- Mo4Se4TeS3 (Cm), Sb substituting for Se (site 1 of 4), 1 in 8: PBE+D3(BJ) (remark: doubtful: the moment doesn't fit the electron count, so bands are partly filled on this k-mesh) net spin moment of the cell 0.623 μB, largest spin moment on one atom 0.064 μB
- ordered Ge<sub>0.25</sub>Si<sub>0.75</sub> (P3m1), substitutional In impurity at the Si site (site 8 of 12), 1 in 48: DFT-PBEsol (remark: doubtful: the moment doesn't fit the electron count, so bands are partly filled on this k-mesh) net spin moment of the cell 0.543 μB, largest spin moment on one atom 0.035 μB
- Mo2S2SeTe (P3m1), neutral Mo vacancy (next to 3 S and 3 Te), 24-atom cell: DFT (LDA) (remark: doubtful: the moment doesn't fit the electron count, so bands are partly filled on this k-mesh) net spin moment of the cell 0.707 μB, largest spin moment on one atom 0.112 μB
- In3AlN4 (P3m1), C substituting for N (site 3 of 4), 25% C: DFT-PBEsol (remark: doubtful) net spin moment of the cell 0.210 μB, largest spin moment on one atom 0.095 μB